Pd substituting for one Si atom 5.1 Å below the Si-terminated (021) surface of TiSi₂ in the C49 structure, a<c<b cell choice by rev-vdW-DF2 (remark: the real surface would probably be partly covered by its own adatoms) => vertical position of Pd above the clean surface's outermost atoms -5.15 Å, Δr(Pd) relative to the lattice site 0.11 Å, nearest Pd–Si separation 2.50 Å, nearest Pd–Ti separation 2.70 Å, partial charge on Pd from Bader analysis -0.90 e, maximum displacement of the host atoms 0.16 Å